crystal & case & theory & remark & E$_{seg}$ (vs. film center, negative = favorable) [eV per Y] \\
\hline
t-Hf$_{0.5}$Zr$_{0.5}$O$_{2}$ (101) slab in vacuum (P42/nmc, 6 cation layers) & indexed on a 3.6 × 3.6 × 5.2 Å cell, Hf and Zr in alternate planes, with 2 H2O taken up on each face, doped with 2 Y for Hf and 1 O vacancy per 45 Å² cell, dopants in the outermost cation layer at the face with the higher vacuum level before doping & one-shot HSE06 on r2SCAN+rVV10 orbitals and geometries & the same calculation in r2SCAN+rVV10 missed its lab check & -0.315 \\